DFT results

Crystal	Space group	Case	Functional	Result
Pd3Pb2S2 (palladium lead sulfide)	R-3m, No. 166	+2% strain applied along the [11-20] axis	PBE	calculated band-gap energy 0.00 eV
Ba2TiSnO6 (barium titanium tin oxide)	Fm-3m, No. 225	-	LDA	E_form -3.07 eV/atom